Calculated properties

polar orthorhombic (Pca21) ZrO2, (101) film at +1% biaxial strain, single domain, axis 1 the long one and 3 along the polarization as counted from fluorite by GGA-PBEsol (remark: not checked against measurements) → elastic constant C44 78 GPa, elastic constant C55 78 GPa, elastic constant C66 113 GPa
ZrO2:Ba (Pca2₁, 3.12% cation-site substitution, 1.56% of O sites vacant for charge balance), (001) film, +2% biaxial strain, Zr31BaO63 SQS cell, single domain, axis 1 = long axis, axis 3 ∥ P (fluorite reference) by DFT-LDA (remark: not checked against measurements) → elastic constant C44 79 GPa, elastic constant C55 73 GPa, elastic constant C66 98 GPa